First-principles data

formula & space group & case & functional & remark & result & experiment \\
\hline
rock-salt lead selenide & - & - & GW (G₀W₀@PBE) & - & calculated E$_{g}$ 0.57 eV & band gap = 0.28 eV (cubic) \\
La3Au3SbAs2H3 & R3 & - & PBEsol & - & V/N 18.8 Å³/atom & - \\
InB$_{3}$As$_{2}$Sb$_{2}$ & R3m, #160 & - & TASK & - & density of states N(E) averaged over approximately E$_{F}$ ± 0.2 eV 0.022 states/eV per atom & - \\
ThCaRbCsSe4 & P2/m, No. 10 & - & TASK & doubtful & directionally averaged hole effective mass (harmonic mean) 1.477 m0 & - \\
LuVSe$_{4}$ & I4$_{1}$/a, #88 & - & LDA & - & ΔH$_{f}$ -0.86 eV/atom & - \\
ScTaN$_{2}$O & Fmm2, #42 & - & SCAN & - & V/N 12.7 Å³/atom & - \\
Ti$_{3}$Ag$_{4}$ & I4/mmm, #139 & - & r²SCAN+rVV10 & - & V/N 16.7 Å³/atom & - \\
SrSnAs & P2$_{1}$/m, #11 & - & vdW-DF2 & - & density of states N(E) averaged over approximately E$_{F}$ ± 0.4 eV 0.500 states/eV per atom & - \\
HfTa$_{3}$C$_{4}$ & Cmmm, #65 & - & HISS & - & Debye characteristic temperature from elastic data 615.7 K & - \\
Cd$_{6}$PtAg & Amm2, #38 & - & PBEsol & doubtful: it relaxed to a cell whose proportions differ from the given one's by over 8%; without LO-TO splitting & top zone-centre optical mode 170 1/cm & - \\
L12 VRh$_{3}$ & - & uniaxial [111] strain of +1.5%, laterally clamped & OFR2 & - & density of states N(E) averaged over approximately E$_{F}$ ± 0.2 eV 0.588 states/eV per atom; ⟨v$_{F}$⟩ 4.857 10⁵ m/s; elastic strain energy 5.009 meV atom⁻¹; uniaxial stress (+ tensile, − compressive) 8.077 GPa & - \\
Hg$_{3}$SnSeTe$_{3}$ & P4/mmm, #123 & - & LDA & - & incompressibility 61 GPa & - \\
TiW2C2 & Immm & - & PBEsol & - & lowest zone-centre optic mode frequency (negative when imaginary) 159.5 1/cm & - \\
GaAlN2 & P-4m2 & +1.6% biaxial strain in the (001) plane & PBEsol & - & calculated smallest valence-to-conduction band gap at the same k-point 2.600 eV & - \\
NbVPd$_{2}$ & P4/mmm, #123 & lattice parameters set to TaNbPd$_{2}$ values & r²SCAN+SOC & - & density of states N(E) averaged over approximately E$_{F}$ ± 0.2 eV 0.974 states/eV per atom; ⟨v$_{F}$⟩ 3.736 10⁵ m/s & - \\
YPd4Ag & F-43m & - & HISS & without LO-TO splitting & top zone-centre optical mode 295 1/cm & - \\